GaN, Ti at an interstitial site (Ti_i), charge +1, spin 3/2, about C3v symmetry, nucleus: Ga with 4 N at 1.94 to 1.95 Å, 5.63 Å from the atom with the most spin, mean of 3 alike by HSE06 (remark: the ground state is unsure; the isotropic part lacks core polarization) -> principal value of A(⁶⁹Ga) closest to zero 2.74 MHz, middle principal value of A(⁶⁹Ga) by magnitude 2.77 MHz, ⁶⁹Ga A-tensor eigenvalue of largest magnitude 3.17 MHz